interstitial hydrogen in amorphous InGaZnO₄ quenched at 270 K/ps, mean over sites
functional: HSE06 (relaxed in HSE06)
remark: a learned potential made the glass; not checked against measurements; in r2SCAN it would probably ionise first at some sites
lowest barrier for a single H hop between metal atoms, charge state -1: 0.84 eV